First-principles data

[rev-vdW-DF2] IrF₆(ads) → IrF₅(ads) + F(ads) on Si-terminated IrSi(011), axes b < a < c, at an Cl precoverage of 7.6 nm⁻², periodic surface cell of 1.57 square nanometres (remark: the barrier may be too high, as the path starts above the reactants' lowest state; the layer rearranges into a higher form than its reference, and a lower one may exist; the saddle is mainly another motion than the bond's breaking): length of the breaking Ir-F bond in the transition state = 2.25 Å, magnitude of the TS imaginary frequency with the slab atoms held fixed = 32 cm⁻¹, Q_ads^TS (Bader, net) = -1.82 e, ZPE(TS) − ZPE(reactant state) = -0.01 eV